DFT results

We ran r²SCAN on CaLaN2Rh2 (P-4m2, No. 115) and found that its theoretical band gap is 0.00 eV.